[DFT (PBE)] Hf2Zr2Se5S3, 2D slab: electron affinity = 5.17 eV
[PW91] Si3C2Ge (100) [No. 5], d_slab = 5.1 Å (remark: doubtful: it includes the strain energy of another functional's geometry): surface energy = 1.05 J/m²